Simulation summary

Within GGA-PBEsol, tetragonal hafnium tantalum germanide (HfTaGe) in No. 139 is found to have a B0 of 169 GPa. monoclinic sodium magnesium zirconium selenide (Na2MgZrSe4) in No. 10 was studied in MACE-MPA-0 (machine-learned potential), where its B0 equals 41 GPa. Within GGA-PBEsol, orthorhombic Al3InPAsSb2 in No. 38 is found to have a B0 of 60 GPa. BaRh6Si4 in P-6m2 was studied in GGA-PBEsol, where its B0 equals 193 GPa.